Task: estimate the ωB97X-D3(BJ) result for the gas-phase abstraction Cu(iPr-amd) + CH3 → Cu(CH3CH(CH3)NC(CH3)NC(CH3)CH3) + CH4 (iPr-amd: N,N'-diisopropylacetamidinate).
Answer: entropy change of the reaction at 298 K and 1 bar -6.7 J/(mol K)

Q: What does ωB97X-D3(BJ) give for the exchange reaction HfH2(CH3O)2(g) + SiH4(g) → HfH3(CH3O)(g) + SiH3OCH3(g)?
A: The entropy change of the reaction at 298 K and 1 bar is 4.4 J/(mol K) and the zero-point vibrational energy contribution to the heat of reaction is 0.3 kJ mol⁻¹.

Task: estimate the ωB97X-D3(BJ) result for the gas-phase abstraction Cu(P(CH3)3)(acac) + CH3 → Cu(P(CH2)(CH3)2)(acac) + CH4 (acac: acetylacetonate).
Answer: entropy change of the reaction at 298 K and 1 bar -12.3 J/(mol K) and zero-point vibrational energy contribution to the heat of reaction 6.2 kJ mol⁻¹

Q: What does ωB97X-D3(BJ) give for the gas-phase abstraction Rh(EtCp)(CO)2 + H → Rh(cyclo[C(CH2CH2)CHCHCHCH])(CO)2 + H2?
A: The entropy change of the reaction at 298 K and 1 bar is 25.7 J/(mol K) and the zero-point vibrational energy contribution to the heat of reaction is -13.6 kJ mol⁻¹.

Task: estimate the PBE0-D3(BJ) result for the gas-phase reaction Ru(Me-amd)3 + H2O → Ru(OH)(Me-amd)2 + HMe-amd (Me-amd: N,N'-dimethylacetamidinato) (remark: not checked against measurements).
Answer: entropy change of the reaction at 298 K and 1 bar 64 J/(mol K)

Task: estimate the ωB97X-D3(BJ) result for the gas-phase protolysis Nb((CH3)3CN)(N(CH3)2)3 + (CH3)2NNH2 → Nb(CH3N(CH3)NH)((CH3)3CN)(N(CH3)2)2 + HN(CH3)2.
Answer: entropy change of the reaction at 298 K and 1 bar -15.6 J/(mol K) and zero-point vibrational energy contribution to the heat of reaction 1.4 kJ mol⁻¹

Task: estimate the ωB97X-D3(BJ) result for IrCl(CO)3 + HN(CH3)2 → Ir(N(CH3)2)(CO)3 + HCl (protonolysis, gas phase).
Answer: entropy change of the reaction at 298 K and 1 bar -30.0 J/(mol K) and zero-point vibrational energy contribution to the heat of reaction -11.7 kJ mol⁻¹

Q: What does ωB97X-D3(BJ) give for the gas-phase ligand exchange SiH2Cl2 + Si(CH3)3(N(CH3)2) → SiHCl2N(CH3)2 + SiH(CH3)3?
A: The entropy change of the reaction at 298 K and 1 bar is 2.7 J/(mol K) and the zero-point vibrational energy contribution to the heat of reaction is 1.5 kJ mol⁻¹.

Task: estimate the PBE0-D3(BJ) result for the gas-phase reaction Ti(NiPr2)(OMe)3 → Ti(OMe)3 + NiPr2 (remark: not checked against measurements).
Answer: entropy change of the reaction at 298 K and 1 bar 207 J/(mol K)

Task: estimate the ωB97X-D3(BJ) result for the gas-phase protolysis Pt(CH3)3Cp + HCl → Pt(CH3)2CpCl + CH4.
Answer: entropy change of the reaction at 298 K and 1 bar -17.7 J/(mol K)

Q: What does ωB97X-D3(BJ) give for the exchange reaction InH2Cl(g) + AlH3(g) → InH3(g) + AlH2Cl(g)?
A: The entropy change of the reaction at 298 K and 1 bar is -1.1 J/(mol K) and the zero-point vibrational energy contribution to the heat of reaction is -0.3 kJ mol⁻¹.

Task: estimate the ωB97X-D3(BJ) result for the gas-phase oxidative addition WCp2 + HBr → WHCp2Br.
Answer: entropy change of the reaction at 298 K and 1 bar -162.6 J/(mol K) and zero-point vibrational energy contribution to the heat of reaction 19.0 kJ mol⁻¹

Task: estimate the ωB97X-D3(BJ) result for the gas-phase protolysis ZrH2Cl2 + H2 → ZrH3Cl + HCl.
Answer: entropy change of the reaction at 298 K and 1 bar 19.0 J/(mol K) and zero-point vibrational energy contribution to the heat of reaction 2.2 kJ mol⁻¹

Task: estimate the ωB97X-D3(BJ) result for the gas-phase ligand exchange Cu(iPr-amd) + SiH(CH3)3 → CuH + Si(CH3)3(N(C(CH3)(NCH(CH3)2))(CH(CH3)2)) (iPr-amd: N,N'-diisopropylacetamidinate).
Answer: entropy change of the reaction at 298 K and 1 bar -38.9 J/(mol K) and zero-point vibrational energy contribution to the heat of reaction -1.4 kJ mol⁻¹

Q: What does ωB97X-D3(BJ) give for the gas-phase protolysis SiCl3F + HF → SiCl2F2 + HCl?
A: The entropy change of the reaction at 298 K and 1 bar is 4.8 J/(mol K) and the zero-point vibrational energy contribution to the heat of reaction is -3.3 kJ mol⁻¹.

Task: estimate the PBE0-D3(BJ) result for the gas-phase reaction Co(Me-amd)2 → Co + CH3NC(CH3)N(CH3)N(CH3)C(CH3)NCH3 (Me-amd: N,N'-dimethylacetamidinate) (remark: not checked against measurements; a ground state's spin is unsure).
Answer: ΔrS(298 K, 1 bar) 110 J/(mol K)

Task: estimate the ωB97X-D3(BJ) result for the gas-phase protolysis Ir(EtCp)(CO)2 + HCOOH → Ir(HCOO)(CO)2 + EtCpH (EtCpH: 1-ethylcyclopentadiene).
Answer: entropy change of the reaction at 298 K and 1 bar 2.4 J/(mol K) and zero-point vibrational energy contribution to the heat of reaction -1.1 kJ mol⁻¹

Q: What does ωB97X-D3(BJ) give for HfCl4 + (CH3)2NNH2 → Hf(CH3N(CH3)NH)Cl3 + HCl (protonolysis, gas phase)?
A: The entropy change of the reaction at 298 K and 1 bar is -22.7 J/(mol K) and the zero-point vibrational energy contribution to the heat of reaction is -12.6 kJ mol⁻¹.

Q: What does ωB97X-D3(BJ) give for the gas-phase ligand exchange MoHCp(CO)3 + AlCl3 → MoHCl(CO)3 + AlCpCl2?
A: The entropy change of the reaction at 298 K and 1 bar is 40.7 J/(mol K) and the zero-point vibrational energy contribution to the heat of reaction is -2.5 kJ mol⁻¹.

Q: What does ωB97X-D3(BJ) give for the exchange reaction TiHCl3(g) + AlH3(g) → TiH2Cl2(g) + AlH2Cl(g)?
A: The entropy change of the reaction at 298 K and 1 bar is 19.0 J/(mol K) and the zero-point vibrational energy contribution to the heat of reaction is 0.5 kJ mol⁻¹.

Task: estimate the ωB97X-D3(BJ) result for the gas-phase protolysis RuOF4 + HBr → RuOBrF3 + HF.
Answer: entropy change of the reaction at 298 K and 1 bar 8.0 J/(mol K) and zero-point vibrational energy contribution to the heat of reaction 4.4 kJ mol⁻¹

Task: estimate the ωB97X-D3(BJ) result for the gas-phase oxidative addition Rh(EtCp) + CH4 → RhH(EtCp)(CH3).
Answer: entropy change of the reaction at 298 K and 1 bar -157.3 J/(mol K) and zero-point vibrational energy contribution to the heat of reaction 1.8 kJ mol⁻¹

Task: estimate the ωB97X-D3(BJ) result for the gas-phase protolysis SiF4 + HBr → SiBrF3 + HF.
Answer: entropy change of the reaction at 298 K and 1 bar 10.6 J/(mol K) and zero-point vibrational energy contribution to the heat of reaction 3.5 kJ mol⁻¹

Task: estimate the ωB97X-D3(BJ) result for the gas-phase silylation Ir(EtCp)(CO)2 + SiH4 → Ir(SiH3)(CO)2 + EtCpH (EtCpH: 1-ethylcyclopentadiene).
Answer: entropy change of the reaction at 298 K and 1 bar 53.6 J/(mol K) and zero-point vibrational energy contribution to the heat of reaction 5.1 kJ mol⁻¹